crystal	symmetry	system	functional	remark	isotropic ²⁹Si hyperfine coupling a [MHz]	axial ²⁹Si hyperfine coupling b (A∥ = a + 2b) [MHz]
β-Si3N4	P63/m	Ti on Si's site next to a vacancy of N, charge -3, spin 1, on the N site with 3 Si at a mean 1.74 Å, about Cs symmetry, nucleus: Si with 4 N at 1.67 to 1.74 Å, 4.96 Å from the atom with the most spin, mean of 2 alike	HSE	the ground state is unsure; the isotropic part lacks core polarization	-7.63	-0.51
alpha-quartz SiO₂	P3₂21, trigonal	Cr_Si, charge -1, spin 3/2, about C2 symmetry, nucleus: Si with 4 O at 1.58 to 1.63 Å, 3.16 Å from the atom with the most spin, mean of 2 alike	DD-PBE0 on HSE06 geometries	the isotropic part lacks core polarization	-5.83	-0.84
3C-SiC	-	B_C, 3C polytype, charge +1, spin 1, about C3v symmetry, nucleus: Si with 4 C at 1.88 to 1.89 Å, 3.64 Å from the atom with the most spin, mean of 3 alike	HSE	the ground state is unsure; the isotropic part lacks core polarization	3.91	-0.14
sinoite (Si₂N₂O)	-	Zn_Si, charge +1, spin 3/2, about C1 symmetry, nucleus: Si with 1 O at 1.61 Å and 3 N at 1.70 to 1.74 Å, 1.74 Å from the atom with the most spin, mean of 3 alike	HSE	not fully relaxed; the isotropic part lacks core polarization	10.0	0.16
diamond cubic Si	Fd-3m	interstitial vanadium (V, which isn't a vacancy), charge 0, spin 5/2, about Td symmetry, nucleus: Si with 4 Si at 2.31 to 2.41 Å and 1 V at 2.49 Å, 2.49 Å from the atom with the most spin, mean of 4 alike	HSE	the ground state is unsure; the isotropic part lacks core polarization	6.43	0.95
hafnon (HfSiO₄)	-	Si_Hf, charge +2, spin 1, about C1 symmetry, nucleus: Si with 4 O at 1.60 to 1.72 Å, 1.72 Å from the atom with the most spin	HSE	a lower, rearranged state exists; the isotropic part lacks core polarization	14.8	-0.48
zinc-blende SiGe	-	Vac_Si, an ordered alloy, charge -3, spin 1/2, about C2v symmetry, nucleus: Si with 4 Ge at 2.40 Å, 6.23 Å from the atom with the most spin, mean of 4 alike	HSE	the isotropic part lacks core polarization	-6.76	-0.98